Calculated properties

PBEsol gives Ti at the Σ7 symmetric tilt grain boundary of bcc Mo with boundary plane (321) and tilt axis [-111] (one solute per 0.93 nm² of boundary area) (remark: the same calculation in r2SCAN missed its lab check) a segregation energy from a substitutional site in bulk Mo (negative if bound) (most stable site) of 0.04 eV.